compound & functional & remark & thermodynamic threshold energy at 0 K [eV] \\
\hline
the gas-phase dissociative electron attachment e⁻ + SnMe(OH) → Sn(OH)⁻ + CH3 & r2SCAN-D4//ωB97X-D3(BJ) & not checked against measurements & 1.31 \\